Calculated properties

Crystal & Symmetry & Functional & Magnetic moment [μ_B/atom] \\
\hline
Ti3CrGaAl11 & P4mm & DFT-PBE & 0.1 \\